Simulation summary

gas-phase dissociative ionization e⁻ + GaMe2(tBu) → GaMe2 + tBu⁺ + 2 e⁻ by PBE0-D3(BJ)//ωB97X-D3(BJ) (remark: not checked against measurements) => thermodynamic threshold (T = 0 K) 9.29 eV
In_3/m-HfO2(-111) (clean surface), lowest flat-lying form by r²SCAN+rVV10 => closest In···In contact within the cluster 2.90 Å, minimum distance to surface O atoms 2.26 Å, sum of the Bader charges of the cluster atoms 0.53 e, Hirshfeld-partitioned net spin moment on the supported cluster 0.6 Bohr magnetons, binding energy of the cluster to the surface, relative to the free cluster in the same frozen geometry (positive if bound) 3.00 eV
the gas-phase reaction TaCl3 → TaCl2 + Cl by a collision-limit estimate on ωB97M-V//PBE0-D3(BJ) (remark: not checked against measurements; spin-contaminated; a ground state's spin is unsure) => upper-limit estimate of log10(k∞ / s⁻¹) at T = 200 °C -35.6, upper-limit estimate of log10(k∞ / s⁻¹) at T = 300 °C -26.5, upper-limit estimate of log10(k∞ / s⁻¹) at T = 400 °C -20.2
gaseous ZrCl4(C2H4), name: tetrachloro(ethylene)zirconium by B2GP-PLYP-D3(BJ)//ωB97X-D3(BJ) (remark: not checked against measurements) => ionisation energy (vertical) 10.82 eV, electron affinity at the fixed neutral geometry 1.04 eV, adiabatic electron affinity (EA_a) 2.00 eV, anion VDE 3.22 eV
gaseous Ni(CO)2(PMe3), name: dicarbonyl(trimethylphosphine)nickel by ωB97X-D3(BJ) => zero-point energy correction 3.565 eV
bare (110) face of molybdenum, reaction HfCp(NMe2)3 → Hf(NMe2)3* + C5H5* (HfCp(NMe2)3 = (cyclopentadienyl)tris(dimethylamido)hafnium), 1.12 nm² cell, gas at 10 Pa by transition-state theory on rev-vdW-DF2//r²SCAN+rVV10 (remark: this method missed its lab check on sticking probabilities; a higher saddle may lie on the way; crowded by its periodic images; the saddle covers only part of the step; with estimated vibrations) => log10 of the forward rate constant from the adsorbed state (s⁻¹) at 250 °C 5.6
amorphous InGaZnO4 quenched at 3 K/ps, O atom (bonded to 2 In and 1 Zn; 2.73 Å from the defect) at an O vacancy holding one H (charge -1; as H on metal; the missing O was bonded to 2 In and 1 Ga; nearest metals Ga at 1.5 Å, In at 1.8 Å, In at 2.3 Å, Zn at 3.1 Å and Zn at 3.2 Å) by r²SCAN (remark: not checked against measurements; a learned potential made the glass; it may ionize in a larger cell; metals trap two of the electrons, and in HSE06 such forms are almost never as stable as charge +1; without the cell's charged background, about 0.2 eV higher per unit of positive charge; with the core hole its sign may differ) => O 1s BE shift (initial state only) vs. mean O BE of the defect-free film -0.68 eV, initial-state O 1s core-level binding energy shift relative to the same atom in the defect-free structure -0.27 eV
a-In–Ga–Zn–O with cation ratio In:Ga:Zn = 3:1:2, O atom (neighbours Ga at 1.89 Å (which has 4 O), Ga at 1.90 Å (3 O), Zn at 2.05 Å (4 O), Zn at 2.37 Å (4 O); 2.36 Å from the defect) at an O vacancy (charge 0; the missing O was bonded to 1 In, 1 Ga and 2 Zn; nearest metals Ga at 1.7 Å, In at 1.9 Å, Zn at 2.4 Å, Zn at 2.9 Å and Zn at 2.9 Å) by r²SCAN (remark: such values missed their lab check; a learned potential made the glass; includes a lasting rearrangement of the glass) => C_Q(¹⁷O) 3.69 MHz, η (EFG) 0.38
O adsorbed on clean Cu(110), coverage 2.8 nm⁻², removal of one surface atom as CuO(g), 0.72 nm² cell by r²SCAN+rVV10 (remark: not checked against measurements; a rebuilt layer, which a real surface needn't reach; an upper bound) => removal energy of the most easily removed site found, with surface species providing any ligands 6.44 eV
reaction B(OH)3(g) → B(OH)2(g) + OH(g) by CCSD(T)//ωB97X-D3(BJ) (remark: not checked against measurements) => BDE at 0 K 6.30 eV
MgO (Fm-3m), interstitial Fe, charge +2, 4 unpaired electrons, no free-carrier scattering, 1e20 defects/cm³ by HSE06 (partly with r²SCAN force constants) + T-matrix and Boltzmann transport (remark: the same calculation in r2SCAN missed its lab check on dopants that give free carriers; the defect's scattering is probably a little low; leaves out scattering by the defect's spin or reorientation) => suppression of the phonon thermal conductivity at 300 K 43 %, 300 K thermal resistivity rise due to defects 14 m K/kW
clean tungsten (110) versus OH-terminated amorphous SiO2 (4.1 OH/nm²), initial uptake of (cyclopentadienyl)tris(dimethylamido)hafnium after the inhibitor 2,2,6,6-tetramethyl-3,5-heptanedione (enol) (100 Pa; a layer with a one-molecule gap in each cell wherever it stays), precursor at 10 Pa by transition-state theory on optB88-vdW//r²SCAN+rVV10 (no better than guessing on published processes) (remark: r2SCAN+rVV10 missed its lab check on sticking probabilities; first steps on ideal surfaces, not a film's selectivity; one patch of a glass that a learned potential made; the slab has a lower form; this approach missed its lab check on selectivity; uptake on SiO2 is rough; uptake on W(110) may be too high) => orders of magnitude by which uptake on W(110) is faster than on SiO2 at 150 °C 0.0, orders of magnitude by which uptake on W(110) is faster than on SiO2 at 250 °C 0.0, orders of magnitude by which uptake on W(110) is faster than on SiO2 at 350 °C 0.2
Ag + I system (two neutral atoms in free space), lowest electronic state found, head-on collision, by centre-of-mass energy by scalar-relativistic LDA (remark: not checked against measurements) => minimum interatomic separation R_min in a collision at 1 eV 1.920 Å, minimum interatomic separation R_min in a collision at 3 eV 1.846 Å, minimum interatomic separation R_min in a collision at 10 eV 1.687 Å, minimum interatomic separation R_min in a collision at 30 eV 1.480 Å, minimum interatomic separation R_min in a collision at 100 eV 1.221 Å, minimum interatomic separation R_min in a collision at 300 eV 0.983 Å
MoP (molybdenum phosphide) (P-6m2), suspended 1.56 nm diameter [0001]-oriented nanowire, 42 atoms per repeat, as Mo21P21 by r²SCAN (remark: this method missed its lab check on elements' work functions; magnetic here, unlike the bulk, perhaps spuriously) => work function 4.53 eV
clean CoO(100) slab, reaction Co* + AlCl3(g) → [1 Al in Co's place, with 1 Cl adsorbed]* + CoCl2(g) at a top Co atom (originally bonded to 5 O), 1.42 nm² cell by HSE06-D3(BJ)//r²SCAN+rVV10 (remark: not checked against measurements) => energy change of the conversion reaction -1.23 eV
gas-phase dissociation InMe2(NH3)⁻ (in loosely held pieces) → InMe(NH3)⁻ (as loosely held pieces) + CH3 by ωB97M-V//ωB97X-D3(BJ) (remark: not checked against measurements) => dissociation energy (T = 0 K) 2.29 eV
HfZrO4 (HZO) (Pc), N diffusing interstitially, an ordered alloy, path: the lowest for long-range travel along one line, charge -3 by r²SCAN (remark: a rival form or path lies close; it may have changed its form; not checked against measurements) => migration energy at -2% biaxial strain in the (001) plane 1.028 eV
bond-breaking step that turns adsorbed Hf(NH2)I2 into adsorbed Hf(NH2)I plus iodine adatom on Hf/N-terminated HfN(100) by r²SCAN+rVV10//rev-vdW-DF2 (remark: the same calculation in rev-vdW-DF2 missed its lab check) => intrinsic activation energy of the surface step, from the adsorbed reactant 0.10 eV
HO2⁻ oxidation of the germanium–hydrogen bond of GeH(GeH3)(OH)-H, a cluster representing germanium, in aqueous medium, 3 further explicit waters, etchant at 1 mol/L, multistep oxidation by ωB97M-V/C-PCM//B3LYP-D4 (remark: this method missed its lab check) => relative Gibbs energy of the pre-reactive complex (25 °C, separated reactants as zero) 15.6 kJ/mol, ΔGIM relative to the sum of the isolated reactants (adduct intermediate, T = 25 °C) 5.1 kJ/mol, relative Gibbs energy of the post-reaction complex (25 °C, separated reactants as zero) -359.2 kJ/mol
a-In–Ga–Zn–O with cation ratio In:Ga:Zn = 5:1:6, In atom (neighbours O at 2.08, 2.11, 2.12, 2.13 and 2.19 Å; nearest metal Ga at 3.07 Å; 4.79 Å from the defect) at an O vacancy (charge +1; the missing O was bonded to 2 In and 1 Ga; nearest metals Ga at 1.6 Å, In at 2.0 Å, Zn at 3.2 Å, Zn at 3.3 Å and In at 3.3 Å) by LAK on r²SCAN geometries (remark: a learned potential made the glass; this form is never the stable one in HSE06) => s-projected atomic spin population (PAW sphere) 0.001 electrons, np↑ − np↓ within the atomic PAW sphere 0.001 electrons, d component of the site-projected spin magnetisation (PAW sphere) 0.001 electrons
SiH(NMe2)3 adsorbed on α-quartz SiO2(0001) with 9.7 geminal silanols per nm², coverage 0.70 per nm², intact by r²SCAN+rVV10 => net QTAIM charge of the adsorbate 0.10 e, E_vac(after adsorption) − E_vac(before adsorption) -0.51 eV
Gd-doped wurtzite AlN with Gd on 33.3% of cation sites, (0001) film at -1% biaxial strain, one quasi-random Al32Gd16N48 cell, uniform polarization reversal through the layered hexagonal structure by PBEsol => spontaneous polarization Ps (half the switched charge along c) 112.7 μC cm⁻²
LiTaO3 (lithium tantalate) (R3c), LiNbO3-type structure, in compression along [10-10], other stresses relaxed by RPBE => true stress in compression at 0.8% strain 1.43 GPa, true stress in compression at 2% strain 3.78 GPa, true stress in compression at 4% strain 7.97 GPa, true stress in compression at 6% strain 12.4 GPa, true stress in compression at 8% strain 17.1 GPa, true stress in compression at 10% strain 22.0 GPa
HfO2:Si (Pca2₁, Si on 6.25% of cation sites), clamped to the polar phase's (111) plane at -2% biaxial strain, in its own lowest orientation, one quasi-random Hf30Si2O64 cell by HSE06 on r²SCAN+rVV10 geometries (remark: not checked against measurements) => energy relative to the polar orthorhombic Pca2_1 film -1.4 meV per formula unit